## AlMe2Cl adsorbed on Ru(0001), with a quarter layer of O in hcp hollows (2×2), associative (non-dissociative) adsorption at 0.99 nm⁻²
r2SCAN+rVV10 results
shortest Cl(adsorbate)-Ru(surface) bond length: 2.45 Å
shortest Al(adsorbate)-O(surface) bond length: 1.84 Å
largest Δd(Al-Cl) on adsorption: 0.227 Å
largest Δd(Al-C) on adsorption: 0.011 Å